DFT results

PbSnSeS (space group Pmm2), +3% biaxial strain in the (100) plane / r2SCAN meta-GGA (remark: doubtful: the gap is so narrow that the bands may be crossed or inverted) / theoretical lowest direct band-gap energy E_dir: 0.052 eV
Cu2GeS3 (space group Imm2), +2.4% uniaxial strain along [001] / r²SCAN+rVV10 / elastic strain energy: 1.847 meV per atom / axial stress under uniaxial loading (tensile positive): 1.403 GPa
RbNaAsH (space group P3m1) / PET-OMat-S (machine-learned potential) / stiffness matrix element C44: 5.10 GPa / Voigt-Reuss-Hill Poisson ratio ν_VRH: 0.261 / polycrystalline P-wave velocity: 2.930 km s⁻¹ / polycrystalline transverse sound velocity: 1.666 km s⁻¹ / θ_D^el: 182.3 K
AgAl4Si (space group I4_1/amd) / SevenNet-0 (machine-learned potential) (remark: without LO-TO splitting) / highest phonon wavenumber at q = 0 (without LO–TO splitting): 308 cm⁻¹
NiAuIn (space group Imma) / HSE06 hybrid DFT / θ_D^el: 253.8 K
Ca3W2N6 (space group I4/mmm) / r2SCAN meta-GGA / density of states within about 0.4 eV of the Fermi energy: 0.078 states/eV per atom
Ba2Rh (space group P6_3mc) / HSE12 / theoretical E_gap: 0.0 eV
Ga2Al3P2Sb3 (space group R3m) / PET-MAD-S 1.6 (machine-learned potential) / heat of formation: -0.3 eV atom⁻¹